First-principles data

Calculations on Sr2GeSe3 in P-3m1 with PET-OMat-S (machine-learned potential) (remark: without LO-TO splitting) yield a highest zone-center phonon of 178 cm-1.
Calculations on Ni3SnN in Pm-3m, No. 221 ((111) plane strained biaxially by -1.5%) with HSE06 (remark: doubtful: the k-mesh, or the interpolation on it, may be too coarse; without LO-TO splitting) yield a highest zone-center phonon of 552 cm-1.
With PBEsol, we obtain for BaSrCa2Sb2O in I4mm, No. 107 (biaxially strained by -3.6% in the (001) plane, cell otherwise fixed) (remark: without LO-TO splitting) a highest zone-center phonon of 338 cm-1.
Calculations on Si3As4 in P63/m with r²SCAN (remark: without LO-TO splitting) yield a highest zone-center phonon of 420 cm-1.
Calculations on Nb4Cu in Fmmm, No. 69 (with the lattice vectors of Nb4Au) with PBEsol (remark: without LO-TO splitting) yield a highest zone-center phonon of 191 cm-1.
Calculations on Cs2PbZn2Te4 in C2/m, No. 12 with MACE-MPA-0+D3(BJ) (machine-learned potential) (remark: without LO-TO splitting) yield a highest zone-center phonon of 177 cm-1.
With PBEsol, we obtain for MgGa3O in Pm-3m (remark: without LO-TO splitting) a highest zone-center phonon of 164 cm-1.
Calculations on AlGaSe5 in I-4, No. 82 (at a pressure of 2 GPa) with r²SCAN (remark: without LO-TO splitting) yield a highest zone-center phonon of 390 cm-1.